crystal, system, theory, remark, result
step MoBr2* + H* → MoBr* + HBr* on the Si-terminated (112) facet of the tetragonal phase of MoSi2, -, optB88-vdW//rev-vdW-DF2, this method puts whole depositions too far uphill, "reaction energy E_rxn, non-interacting separate adsorbates 1.74 eV"
"Si(001)-(2×1):H surface with SB steps of the rebonded type, bare only at the reaction site", "reaction CH3* + H* → CH4(g) (recombinative desorption) at two neighbouring rebonded atoms at a step's foot (Si-CH3 and Si-H), 4.73 nm² cell", r2SCAN+rVV10, "not checked against measurements; a state with two lone dangling bonds may have a lower, spin-polarized form", ΔE_rxn (separated products) 2.10 eV; reaction energy with products still adsorbed 1.97 eV; E_des of the gaseous product 0.13 eV
*CH4 → *CH3 + *H on theta-CuAl2(001) (Al-terminated), -, rev-vdW-DF2, not checked against measurements, "reaction energy E_rxn, non-interacting separate adsorbates 0.22 eV"
*BH3 → *BH2 + *H over Mo(111), -, optB88-vdW//rev-vdW-DF2, not checked against measurements, "reaction energy E_rxn, non-interacting separate adsorbates -0.23 eV"
surface reaction CH2C(O)CHCHC(CC)CC* + O* ⟶ CH2C(O)CHCC(CC)CC* + OH* on the Ru(10-11) slab, -, rev-vdW-DF2, not checked against measurements, "reaction energy E_rxn, non-interacting separate adsorbates 0.66 eV"
cyclo[CH(SiCl)CHCHCHCH]* ⟶ (Cp)* + SiCl* on TaSi2(10-12) with Si termination, -, RPBE//rev-vdW-DF2, not checked against measurements, "reaction energy E_rxn, non-interacting separate adsorbates -0.30 eV"
amorphous HfO2 surface bearing 6.7 OH groups per nm², "reaction O-[C3H9Si]* + Hf(OtBu)4 → O-Hf(OtBu)3* + [C3H9Si]OtBu (Hf(OtBu)4 = tetrakis(tert-butoxo)hafnium) at a full inhibitor layer of (dimethylamino)trimethylsilane (bound by SiMe3(NMe2) + H* → SiC3H9* + C2H7N; 2.5 per nm²), less one molecule per cell,, 1.19 nm² cell", r2SCAN+rVV10, not checked against measurements; one patch of a glass that a learned potential made; the separated products may be too high, reaction energy between isolated reactants and isolated products -0.41 eV
the reaction CH2N* → HCN* + H* on Al-terminated Al3Ta(110), -, rev-vdW-DF2, not checked against measurements, "reaction energy E_rxn, non-interacting separate adsorbates 0.99 eV"
reaction Hhfac* → hfac* + H* on Ir(211), "Hhfac: hexafluoroacetylacetone (enol), hfac: hexafluoroacetylacetonate", rev-vdW-DF2, not checked against measurements, "reaction energy E_rxn, non-interacting separate adsorbates -0.41 eV"
CH3C(CH2)OH* → CH3C(CH)OH* + H* step on ruthenium/silicon-terminated CsCl-type RuSi(110), -, r2SCAN+rVV10//rev-vdW-DF2, not checked against measurements, "reaction energy E_rxn, non-interacting separate adsorbates 0.30 eV"
amorphous Si3N4 with NH2 and NH surface densities of 4.3 and 4.3 nm⁻², "etch step (*N)3SiF + HF(g) + NH3(g) → (*N)2SiF2 + *NH + NH3(g) (HF breaking the Si-N back bond, with NH3 as the proton's relay), at the Si that starts bonded to F at 1.61, N at 1.74, N at 1.74 and N at 1.75 Å, whose 1.74 Å bond breaks, 1.16 nm² cell", HSE06-D3(BJ)//r2SCAN+rVV10, "not checked against measurements; its edge-sharing tetrahedra may be unusually reactive; one patch of a glass that a learned potential made; one site of one small amorphous model; the surface is metastable, as it has a lower form", ΔE_rxn with reactants and products at infinite separation -1.06 eV; adsorbed product complex energy with respect to the isolated reactants -1.29 eV; desorption energy of the gas-phase product 0.23 eV
dissociation of adsorbed Mo(CH3NCH2) into adsorbed Mo and adsorbed CH3NCH2 on the Si-terminated Mo3Si(110) surface, -, RPBE//rev-vdW-DF2, this method puts whole depositions too far uphill, "reaction energy E_rxn, non-interacting separate adsorbates 0.58 eV"
bond scission in CH2NH* yielding CH2N* + H* on Si-terminated TiSi(210) (axes chosen so that b < c < a), -, r2SCAN+rVV10//rev-vdW-DF2, not checked against measurements, "reaction energy E_rxn, non-interacting separate adsorbates -0.33 eV"
a-SiOCN containing 11 at.% H (Si40O40N18C10H14 cell), "reaction Si-N + NH3 → Si-NH2 + H-N of one molecule with one Si-N bond, at one 1.75 Å bond picked for a low transition state and for a low product, with the attacked Si bonded to 2 O and 2 N, and the leaving N to 3 Si at angles of 125° and 126° to the bond", PBE0-D3(BJ) on r2SCAN+rVV10 geometries, the same calculation in r2SCAN+rVV10 missed its lab check on reaction energies; the glass is a bond-switching model, reaction energy relative to the gas-phase molecule and the pristine glass (negative = exothermic) -1.03 eV
amorphous Al2O3 surface bearing 7.2 OH groups per nm², "reaction OH* + tBuCOOH → O2CtBu* + H2O (tBuCOOH = pivalic acid), 1.11 nm² cell", optB88-vdW//r2SCAN+rVV10, not checked against measurements; one patch of a glass that a learned potential made; the slab has a lower form, "ΔE_rxn (separated reactants → adsorbed products) -1.34 eV; E(separated products) − E(separated reactants), with the surface annealed -0.55 eV"
"otherwise clean Si(001)-2×1, with one P atom in the nearest like top site that isn't bonded to the site", "reaction SiH2Cl* → SiH2* + Cl* (decomposition of an adsorbed fragment; the group's Cl moves to a surface Si atom that is three or more bonds from its site, and its Si atom bonds to a surface Si atom that is two bonds from its site) at the two atoms of one dimer (Si-SiH2Cl and Si-Cl), 2.36 nm² cell", HSE06-D3(BJ)//r2SCAN+rVV10, not checked against measurements, reaction energy for forming the product at the most favourable site found -0.90 eV